Simulation summary

[DFT-PBE] hexagonal TaN(10-10) surface (P-62m, No. 189), thickness t = 7.5 Å: surface energy per unit area = 2.7 J/m^2
[PET-MAD-S 1.6 (machine-learned potential)] trigonal WZrC(11-20) surface (P3m1, No. 156), thickness t = 6.3 Å: surface energy per unit area = 3.0 J/m^2
[DFT-PBEsol] NaCl-type CsI(0 0 1) surface, thickness t = 7.6 Å: surface energy per unit area = 0.1 J/m^2
[DFT-r2SCAN] Sn (Fm-3m), (110) surface, 3.4 Å film: surface energy per unit area = 0.4 J/m^2; vs lab value: Sn (I41/amd): mean surface energy 0.68 J/m² (polycrystal)
[r2SCAN+rVV10] rock salt PbTe(0 0 1) surface (Fm-3m, No. 225), thickness t = 19.7 Å (remark: doubtful: it includes the strain energy of another functional's geometry): surface energy per unit area = 0.3 J/m^2
[r2SCAN+D3(BJ)] fluorite CdF2(1 1 0) surface (Fm-3m, No. 225), thickness t = 21.0 Å: surface energy per unit area = 0.8 J/m^2
[DFT-PBEsol] orthorhombic ZnSiN2(1 0 0) surface (Pna21, No. 33), thickness t = 5.2 Å: surface energy per unit area = 1.8 J/m^2
[DFT-PBEsol] orthorhombic CuCoGe2(1 0 0) surface (Pmn21, No. 31), thickness t = 5.2 Å: surface energy per unit area = 1.5 J/m^2
[PBEsol+D3] rhombohedral ordered Mg0.5Zn0.5Te(11-20) surface (R3m, No. 160), thickness t = 6.6 Å (remark: doubtful: it includes the strain energy of another functional's geometry): surface energy per unit area = 0.5 J/m^2
[PET-MAD-S 1.6 (machine-learned potential)] orthorhombic PdSeS(0 1 0) surface (Pca21, No. 29), thickness t = 11.4 Å: surface energy per unit area = 0.7 J/m^2
[PET-OMAD-S (machine-learned potential)] monoclinic GaRu2P(1 0 0) surface (P21, No. 4), thickness t = 14.3 Å: surface energy per unit area = 2.2 J/m^2
[DFT-PBE] monoclinic NiPdSi2(1 0 0) surface (P21, No. 4), thickness t = 9.1 Å: surface energy per unit area = 0.8 J/m^2
[DFT-PBEsol] tetragonal LaC2(0 0 1) surface, thickness t = 13.1 Å: surface energy per unit area = 0.9 J/m^2
[PET-MAD-S 1.6 (machine-learned potential)] B2 CsH(1 1 0) surface, thickness t = 5.4 Å: surface energy per unit area = 0.2 J/m^2
[revPBE] alpha-Hf(10-10) surface, thickness t = 10.9 Å (remark: doubtful: it includes the strain energy of another functional's geometry): surface energy per unit area = 1.8 J/m^2
[DFT-PBEsol] AgCu2Sn (Pmn21), (100) surface, 8.9 Å film: surface energy per unit area = 0.9 J/m^2